r2SCAN run on CuAgAu4 (space group C2/m, monoclinic) finished: resistivity times mean free path along worst axis = 10.9 ×10⁻¹⁶ Ω m²
r2SCAN shifted to the HSE06 gap run on ZnMnS2 (space group P3m1, trigonal) finished: refractive index at 589 nm (across c) = 2.43, refractive index at 589 nm (along c) = 2.41
r2SCAN run on Mg3ZrCo8 (space group R3m, rhombohedral) finished: resistivity times mean free path along worst axis = 16.1 ×10⁻¹⁶ Ω m², spin polarisation of current = 43 %
r2SCAN+rVV10 run on FrRb2Au3P2 (space group R-3m) finished: nearest neighbours (Au–P) = 2.40 Å, nearest neighbours (Rb–P) = 3.42 Å, nearest neighbours (Fr–Au) = 3.84 Å
r2SCAN+rVV10 run on RbBi2Br7 (space group P-1, triclinic) finished: band centre from the valence band top (filled shells, Br 4p) = -1.44 eV
r2SCAN+rVV10 run on CdPaI2F6 (space group Cmmm) finished: field gradient Vzz (Cd) = -14.5 ×10²¹ V/m², field gradient's asymmetry (Cd) = 0.23, field gradient Vzz (I) = -63.9 ×10²¹ V/m², field gradient's asymmetry (I) = 0.70, quadrupole coupling size (I) = 1063 MHz, highest NQR line (I) = 295 MHz
r2SCAN+U run on Ni2FePdO6 (space group R3) (remark: metallic, and in good metals electrons carry most of the heat) finished: bulk over shear modulus = 3.00, longitudinal sound speed = 6.77 km/s, transverse sound speed = 3.25 km/s, mean sound speed = 3.66 km/s, Debye temperature = 505 K, minimum lattice thermal conductivity = 1.6 W/(m K)
r2SCAN+rVV10 run on Ba2Bi2S5 (space group C2/m, monoclinic) finished: quadrupole coupling size (Bi) = 173 MHz, highest NQR line (Bi) = 28.5 MHz